First-principles data

Crystal, Space group, System, Functional, Remark, Result
Fr4IrO4, #12, "neutral V(Fr) (6-fold site), 36-atom simulation cell", MS1, not the ground state; doubtful, cell spin magnetic moment 11 μ_B
Mg4In5Ga(101), #123, 12.8 Å thick, HSE06, -, calculated energy gap 0.00 eV